1. barium vanadium oxide (Ba3VO6) (Cmc21, #36): LDA (remark: doubtful: it includes the strain energy of another functional's geometry) enthalpy of formation -2.99 eV atom⁻¹
2. Au3Ag7Ga (P3), Cd substituting for Ag (next to 7 Ag, 2 Au and 2 Ga), 1 in 21: r2SCAN lattice constant a 5.759 angstrom, cell length c 6.976 angstrom, average of the 11 shortest interatomic distances from the doping site 2.902 angstrom, ΔV/V (per-atom volumes) 0.552 %
3. TaSn2SSe5 (P3m1, #156), point defect S_{Se}^0 (site 5 of 5), 36-atom cell, from the pure elements: HSE06+D3(BJ) (remark: doubtful: it includes the strain energy of another functional's geometry) formation enthalpy -0.32 eV
4. intermetallic TaVRh6 (P4/mmm, #123): r2SCAN+SOC DOS within ~0.4 eV of EF 0.602 states/eV per atom
5. titanium vanadium germanide (TiVGe) (I4/mmm, #139): r2SCAN DOS within ~0.4 eV of EF 0.594 states/eV per atom
6. chromium arsenide (CrAs2) (C2/m, #12), (100)-oriented surface, 7.6 Å film: PBEsol surface formation energy 1.15 J m-2
7. titanium nitride (Ti4N5) (I4/m, #87): r2SCAN+SOC DOS within ~0.4 eV of EF 0.248 states/eV per atom
8. intermetallic VNi (Pmma, #51): N12 calculated bandgap energy 0.00 eV
9. Cd2HgC3N6 (C2/m, #12): r2SCAN me* 0.85 m_e
10. Y3ScO6 (R-3), Al substituting for Sc (site 1 of 2), 1 in 4: HSE06 ΔE_sub 1.65 eV
11. Ba4N2FBr (R-3m, #166), point defect As_{N}, 1 in 8: PBEsol ΔE_sub -0.10 eV
12. UB2O6 (C2, #5), 2D sheet, 1 layer: MACE-MPA-0+D3(BJ) (machine-learned potential) energy of cleavage 0.36 J m-2
13. YPd6Ga4 (P-6m2), Cd substituting for Ga (9-fold site), 1 in 12: r2SCAN DOS within ~0.4 eV of EF 0.382 states/eV per atom
14. mohite (Cu2SnS3), point defect I_{S} (site 3 of 3), 1 in 18: r2SCAN (remark: doubtful: two programs disagree under PBEsol) net spin magnetization integrated over the cell 0.992 Bohr magnetons
15. sodium oxide (NaO2) (Pa-3, #205), (110)-oriented surface, 7.7 Å film: r2SCAN+D4 calculated minimum direct band gap 1.101 eV
16. In2Ga2S3Se3 (R3, #146): PBEsol B0 73 GPa